First-principles data

According to the study of doping limits (r2SCAN, against HSE06's band edges), Cu2InAlTe4 (I-4, no. 82) has a n-type doping limit below the conduction-band bottom of 0.68 eV and a p-type doping limit above the valence-band top of -0.25 eV.

According to r2SCAN+rVV10, against HSE06's band edges, Os on V's site in V2O5 (Pnma) has a defect's donor level, below the conduction-band bottom of 0.92 eV and a defect's deepest level, from the nearer band edge of 1.68 eV.

At the HSE06, as a correction to r2SCAN+rVV10 level, MgZrO3(0001) surface (R-3, no. 148) (remark: about 1.3 eV more on a face of like energy) shows an ionisation energy by HSE06 of 6.79 eV and an electron affinity by HSE06 at the most stable face of 0.57 eV.

According to PBEsol, the (10-11) surface of Zr2GeN (P63/mmc) has a work function of 3.75 eV.

At the r²SCAN level, Bi2GeO5 (C2/m, no. 12) shows a formation energy of -1.48 eV/atom.

At the r²SCAN level, the (100) surface of rock-salt PbTe (Fm-3m) shows an ionization energy of 4.81 eV. In experiments on PbTe (Fm-3m), the ionisation energy is 5 eV (sum of gap and electron affinity).

At the r²SCAN level, anosovite-type Ta3N5 shows a density of 9.95 g/cm³, an energy above competing phases of -114 meV/atom and a cohesive energy of 7.25 eV/atom. When Ta3N5 (Cmcm) is measured, the density is 9.85 g/cm³.

According to r²SCAN, Zr4Ir2N (Fd-3m, no. 227) has a shear modulus of 80 GPa and a Young's modulus of 211 GPa.

According to r²SCAN, Mg5Au3 (I4/mcm, no. 140) has a shear modulus of 32 GPa and a Young's modulus of 85 GPa.

According to r²SCAN, the (001) surface of AlSiP3 (Pnma) has an ionization energy of 5.33 eV.

According to HSEsol, LuAg8Mg16Ga7Te32 (I-42m, no. 121) has a net magnetic moment of 0.00 μB/atom.

At the r²SCAN level, Zr4NbC5 (R-3m, no. 166) shows a formation energy of -0.94 eV/atom.

At the derived from the study of a defect (r2SCAN, against HSE06's band edges), and from the study of self-trapping (r2SCAN, with the carrier's self-interaction removed) level, ordered Hf0.875Zr0.125O2 (I-4m2, no. 119) shows a cost of replacing a hole by a proton of -0.92 eV.

At the r2SCAN+rVV10 level, LiSrP (P63/mmc, no. 194) shows a formation energy of -1.16 eV/atom.

According to r²SCAN, Al2SiSe (I-42d, no. 122) has a volume of 23.4 Å³/atom.

At the r2SCAN+rVV10 level, HgCd2SeS2(100) surface (Imm2, no. 44) shows a surface energy of 0.47 J/m2.

At the r²SCAN level, Zr10C9 (C2/c, no. 15) shows a shear modulus of 158 GPa and a Young's modulus of 377 GPa.

At the r2SCAN+rVV10 level, Sb2Se2S (R-3m, no. 166) shows a shear modulus of 23 GPa and a Young's modulus of 56 GPa.

At the HSE06 level, SrCuScTe3 (Cmcm, no. 63) shows a calculated least direct gap of 1.22 eV.

At the r²SCAN level, ScNi4As2 (P42/mnm, no. 136) shows a density of 7.75 g/cm³, an energy above competing phases of -20 meV/atom, a cohesive energy of 4.66 eV/atom and a states at Fermi level of 0.62 per eV per atom.

According to r2SCAN+U, Gd3CuO6 (P-1, no. 2) has a volume of 13.4 Å³/atom.

According to the study of a defect (r2SCAN, against HSE06's band edges, with one trapped carrier's self-interaction removed), an interstitial magnesium atom in Y3AlO6 (Cmc21, no. 36) has a defect's formation energy in mid-gap, under the growth that favours it of 1.38 eV and an interstitial's formation energy in mid-gap, from its element of 0.98 eV.

According to r2SCAN+rVV10, TiTaC2 (R-3m) has a shear modulus of 227 GPa and a Young's modulus of 544 GPa.

At the r2SCANh level, Pb7Sn8NbTe16 (Cm) shows a density of 7.01 g/cm³ and an energy above competing phases of 53 meV/atom.